Simulation summary

* NaTlS2 (space group Pna21): r2SCANh net magnetic moment 0.00 μB/atom
* D019 Fe3Ga (space group P63/mmc): r²SCAN net magnetic moment 1.84 μB/atom
* ordered MgTe0.75Se0.25 (space group P-4m2): r2SCAN+rVV10 net magnetic moment 0.00 μB/atom
* Ca4Cu (space group C2/m): r²SCAN net magnetic moment 0.00 μB/atom
* Gd2W4O15 (space group P21/c): r2SCAN+U (remark: the magnetic order is undecided) net magnetic moment 0.00 μB/atom
* V3B4 (space group Immm): r²SCAN net magnetic moment 0.00 μB/atom
* BaY2ZnO5 (space group Pnma): r²SCAN net magnetic moment 0.00 μB/atom
* SrNbO3 (space group Pnma): r²SCAN net magnetic moment 0.00 μB/atom
* Bi2In2S5 (space group P-3m1): r2SCAN+rVV10 net magnetic moment 0.00 μB/atom
* CsCl-type HfRu: r²SCAN net magnetic moment 0.00 μB/atom
* BaPt (space group P63/mmc): r²SCAN net magnetic moment 0.00 μB/atom
* ScB3O6 (space group Ibam): HSE net magnetic moment 0.00 μB/atom
* Ba3(AsO4)2 (space group R-3m): r2SCAN+rVV10 net magnetic moment 0.00 μB/atom
* Cu3HgTe2 (space group C2/m): r2SCAN+rVV10 net magnetic moment 0.00 μB/atom
* Ga2TiO5 (space group Pnma): r²SCAN net magnetic moment 0.00 μB/atom
* Pd4Cu3Al2 (space group P-3m1): r²SCAN net magnetic moment 0.00 μB/atom
* Sr2Sc2Sn2O (space group I4/mmm): HSE net magnetic moment 0.00 μB/atom
* Pt3Al (space group Pm-3m): r²SCAN net magnetic moment 0.00 μB/atom
* Ti3Se4 (space group P63/m): r²SCAN net magnetic moment 0.01 μB/atom
* Sr2Sn3O8 (space group C2/m): r²SCAN net magnetic moment 0.00 μB/atom
* CsMoBr6 (space group R-3m): r2SCAN+U+rVV10 (remark: the magnetic order is undecided) net magnetic moment 0.12 μB/atom
* Ge2Te3 (space group R-3): HSE net magnetic moment 0.00 μB/atom
* RbInTe2 (space group I4/mcm): HSE06+D3 net magnetic moment 0.00 μB/atom
* Y5Ni2Sb (space group I4/mcm): r²SCAN net magnetic moment 0.00 μB/atom